DFT results

1. monoclinic Ga2O3, carbon-for-oxygen substitution (C_O), on the O site with 3 Ga neighbours at a mean 1.91 Å, net spin 0 μB at charge +4 and 1 μB at charge +3, in a metastable form at charge +4: hybrid DFT (HSE06) (remark: it has rearranged away from the named sites; one charge is never the lowest (negative U); an unsure charge correction; the host also self-traps holes; such barriers missed their lab check, and real ones can be far lower) E_b,p (classical, CC diagram, q = +3 before capture) 0.08 eV, activation barrier for capture of a hole at charge +3, Marcus model 0.09 eV
2. β-Si3N4, complex of a germanium-for-silicon substitution and a nitrogen vacancy defect (Ge_Si–Vac_N), on the N site with 3 Si neighbours at a mean 1.73 Å, net spin 1 μB at charge 0 and 0 μB at charge -1, in a metastable form at charge -1: hybrid DFT (HSE06) (remark: from an extrapolated curve; such barriers missed their lab check, and real ones can be far lower) E_b,p (classical, CC diagram, q = -1 before capture) 1.16 eV